First-principles data

When Ru3CoTa2 (R-3m) is calculated with r2SCAN (remark: doubtful: it includes the strain energy of another functional's geometry), the energy of mixing from TaCo2 and TaRu2 in the Fd-3m structure is -3.447 meV/atom.